Calculated properties

Within r2SCAN+rVV10, tetragonal Ba2MoO4 [I4/mmm] is found to have a net spin moment of 0.0 Bohr magnetons per atom.